Computed values

- trigonal In$_{2}$Ga$_{4}$PBi$_{5}$ [P3m1, no. 156]: r²SCAN calculated bandgap energy 0.00 eV
- Cs2AgTlCl5F [No. 107]: GW (G0W0 from HSE06) calculated bandgap energy 1.86 eV
- orthorhombic TaMoAu$_{2}$ [Cmmm, no. 65]: AM05 calculated bandgap energy 0.00 eV
- tetragonal Hf$_{3}$ScTi$_{4}$P$_{4}$ [I4mm, no. 107]: GGA-PBEsol calculated bandgap energy 0.00 eV
- trigonal RbNiSbF$_{6}$ [P3, no. 143]: PBEsol0 calculated bandgap energy 5.96 eV
- orthorhombic YPd [Cmcm, no. 63]: HSE03 calculated bandgap energy 0.00 eV
- BaCaAg2P2 [P-3m1]: WC calculated bandgap energy 0.00 eV
- MgAl$_{2}$O$_{4}$ spinel: evGW0@r2SCAN calculated bandgap energy 8.49 eV